Calculated properties

According to r2SCAN+U, Cs3Ce(PO4)2 (P-3m1) has a shear modulus of 20 GPa and a Young's modulus of 53 GPa.